DFT results

[revPBE] (010) ordered Sn0.5Ge0.5S surface in Cm, 7.8 Å slab: ionisation energy = 4.5 eV
[PBEsol] ordered Zr0.5Ti0.5N in R-3m, Mo substituting for Ti, substituted fraction x = 1/7: energy of substitution = 2.8 eV
[PBE] Al3PAs2 in P3m1: lattice parameter along the a axis = 3.998 Å, lattice parameter c = 9.793 Å, mass density = 3.207 g/cc, average nearest-neighbor distance = 2.430 Å, minimum distance between any two atoms = 2.388 Å
[WC] W2Ta2C3N in Fmm2: V/N = 11 Å³/atom
[LDA] (100) marcasite-type FeSe2 surface, 7.0 Å slab (remark: doubtful): average nearest-neighbor distance = 2.229 Å, z_max − z_min of the slab's atomic positions = 6.832 Å, minimum distance between any two atoms = 2.185 Å
[LDA] AgCu2Al3 in P2/m, (110) surface, 9.5 Å film: density of states N(E) averaged over approximately E_F ± 0.2 eV = 0.252 states/eV per atom
[PBE] HfPtSe4 in P-3m1, Br substituting for Se (next to 3 Pt), 1 in 16 (remark: doubtful): density of states N(E) averaged over approximately E_F ± 0.4 eV = 0.215 states/eV per atom
[PET-MAD-S 1.6 (machine-learned potential)] Ru2Pt in Immm, (001) surface, 8.2 Å film: specific surface energy = 3.2 J m-2
[PBEsol] (110) Cr2Nb2CN surface in P4mm, 8.6 Å slab (remark: doubtful): E_vac − E_F = 4.2 eV
[PBE] (110) ordered Ba0.5Sr0.5Si2 surface in C222_1, 13.3 Å slab: electron affinity = 3.0 eV
[PBE] IrRu in C2/m (remark: doubtful: it includes the strain energy of another functional's geometry): formation energy from the elements = 0.0 eV/atom
[LDA] ordered W0.5Mo0.5Te2 in Pmma, 2D sheet, 2 monolayers: ionisation energy = 5.0 eV